Calculated properties

LaPt2B2C [#139] by r²SCAN+SOC -> density of states N(E) averaged over approximately EF ± 0.4 eV 0.331 states/eV per atom
HfTaGaC [P-3m1] by optPBE-vdW -> density of states N(E) averaged over approximately EF ± 0.4 eV 0.322 states/eV per atom
Y4ScAs5 [I4/m], Ti substituting for Sc, 1 in 4 by BEEF-vdW -> density of states N(E) averaged over approximately EF ± 0.4 eV 0.182 states/eV per atom
AuCuIn2Sn4 [#156] by GGA-PBEsol -> density of states N(E) averaged over approximately EF ± 0.4 eV 0.465 states/eV per atom
V4AlC2 [Cmcm], B substituting for C, 1 in 12 by HSE06 hybrid DFT -> density of states N(E) averaged over approximately EF ± 0.4 eV 0.379 states/eV per atom
ScCu2Ag3 [#44] by WC -> density of states N(E) averaged over approximately EF ± 0.4 eV 0.544 states/eV per atom
SrNi4Cu8 [#139] by HSE06 hybrid DFT -> density of states N(E) averaged over approximately EF ± 0.4 eV 0.320 states/eV per atom
CoGa5 [#140] by DFT-LDA -> density of states N(E) averaged over approximately EF ± 0.4 eV 0.361 states/eV per atom